Formula	Symmetry	System	Functional	Result
ZrTeSe2	Pm	-	r2SCAN+rVV10	calculated band gap E$_g$ 0.33 eV
AgHg2GaS4	I-42m	-	HSE	calculated minimum direct energy gap 1.19 eV
NaRhGeO$_4$	P2$_1$/m	temperature: 300	Boltzmann equation in PET-MAD, on a structure that the potential relaxed and DFT didn't	MLIP-BTE fraction of phonon thermal conductivity arising from intermode tunneling at 300 K 3.91 %; Γ$_{4ph}$/Γ$_{total}$ of heat-carrying modes (300 K, BTE, ML potential) 9.2 %; phonon MFP at 50% of cumulative κ$_L$ at 300 K from the Boltzmann transport equation with an MLIP 26.0 nm; a-axis lattice thermal conductivity at 300 K (BTE, machine-learned potential) 17.75 W m-1 K-1; κ$_{ph}$,b (300 K, MLIP + BTE) 12.97 W m-1 K-1; κ$_{ph}$ ∥ c (300 K, BTE, ML potential) 3.58 W m-1 K-1
Os$_4$GeSi$_3$	P4/mmm	-	GGA-PBEsol	average volume per atom 12.9 Å^3/atom
BeScAlSnO$_6$	Pna2$_1$	-	r²SCAN	magnetization M 0.00 μB/atom
As4S3	R3m	-	r2SCAN+rVV10	calculated band gap E$_g$ 2.02 eV
W$_3$Mo	Fm$\bar{3}$m	(111) face	r²SCAN	surface energy σ 3.63 J/m^2
PbGa$_2$Te$_4$	I422	-	HSE	calculated band gap E$_g$ 1.35 eV